Compound & System & Method & Remark & Result & measured \\
\hline
WGe2 on GaAs(001) & - & r2SCAN with HSE06 band edges & this method failed a lab check: a barrier's change between two contacts on one III–V crystal; this method failed a lab check: a barrier's change between two nitrides or other such compounds on Si or Ge & Schottky barrier Φ_n 0.65 eV; Schottky barrier Φ_p 0.58 eV & - \\
magnesium cyanamide (01-12) covered by rubidium tetrafluoroaluminate (001) & - & r2SCAN+rVV10 with HSE06 band edges & - & barrier height for holes going from the film to the substrate -0.79 eV; barrier height for electrons going from the substrate to the film 3.85 eV & - \\
Pd3Sn(110) on top of Ba3As14(010) & - & r2SCAN+rVV10 & this method failed a lab check: work of separation & work of separation W_sep 1.95 J/m2 & - \\
B in place of Ga or In at the interface of In0.5Ga0.5As on InP(001) & 0.72×10¹⁴ per cm² & DFT-r2SCAN & - & ΔE_seg (InP bulk → interface) -0.10 eV; ΔE_seg (In0.5Ga0.5As bulk → interface) -0.29 eV; band offset shift (In0.5Ga0.5As − InP) 0.00 eV & - \\
aluminum nitride (0001) with an AuGa overlayer & - & r2SCAN with HSE06 band edges & this method failed its lab check & Schottky barrier Φ_n 2.55 eV; Schottky barrier Φ_p 3.06 eV & - \\
cubic zinc sulfide (110) covered by silicon(110) & - & DFT-HSE06 & - & barrier height for holes going from the film to the substrate 1.72 eV & the interface of Si with ZnS: valence band offset = 0.7 eV (in size, (111) face) \\
W3Mo gate on hafnium oxide & - & DFT-r2SCAN & a learned potential made the glass & work function of the separated electrode 4.196 eV; rigid work of separation 2.763 J/m2 & - \\
Pt in place of Ni at the interface of NiGe(001) on Ge(001) & 1.03×10¹⁴ per cm² & DFT-HSE06 & the Fermi level reaches a band edge; a coarse k-mesh; an idealized interface; the same calculation in r2SCAN failed its lab check & change in electron barrier height upon doping -0.01 eV & - \\
a-SiO2/largely crystalline HfO2 stack with a dipole layer of 75% Y/25% Ga oxide & - & DFT-r2SCAN & a learned potential made the glass & ΔV_T -0.229 V; change in thickness on adding the layer 2.409 Å; energy per cation relative to the crystalline oxide 0.007 eV & - \\
Ba0.5Sr0.5TiO3/CaZrO3 on CaZrO3(001) & - & a dielectric-dependent hybrid + SOC & - & barrier height for holes going from the first layer to the second layer 0.822 eV; theoretical E_g(first layer) 3.195 eV; theoretical E_g(second layer) 6.155 eV & - \\
Pmc21 AlInN2(110) [wurtzite (10-10)] on Fmmm Cs2P3(111) & - & r2SCAN+rVV10 & - & work of separation W_sep 0.56 J/m2; minimum atom–atom distance between film and substrate 2.52 Å; interface dipole Δ 2.04 eV & - \\
Cu3AsS4(110) on top of scandium nitride (100) & - & r2SCAN+rVV10 & - & work of separation W_sep 0.58 J/m2; minimum atom–atom distance between film and substrate 1.93 Å; interface dipole Δ 0.84 eV & - \\
Fd-3m C(100) on Pca21 HfO2(100) & - & r2SCAN+rVV10 with HSE06 band edges & - & barrier height for holes going from the film to the substrate 3.52 eV; barrier height for electrons going from the substrate to the film 2.78 eV & C on HfO2: Schottky barrier for electrons = 2.05 eV (graphene contact); the interface of C with HfO2: valence band offset = 2.6 eV (C's edge is the higher, 120 C ALD film on H-terminated diamond) \\
cuprous oxide (110) covered by zinc gallate (110) & - & r2SCAN+rVV10 with HSE06 band edges & - & barrier height for holes going from the film to the substrate -3.19 eV; barrier height for electrons going from the substrate to the film -0.73 eV & - \\
aluminum nitride (10-10) with a zinc overlayer & - & r2SCAN with HSE06 band edges & this method failed its lab check & Schottky barrier Φ_n 2.62 eV; Schottky barrier Φ_p 2.98 eV & - \\
gallium nitride (0001) with a TaPt2 overlayer & - & r2SCAN with HSE06 band edges & this method failed its lab check & Schottky barrier Φ_n 0.84 eV; Schottky barrier Φ_p 2.32 eV & - \\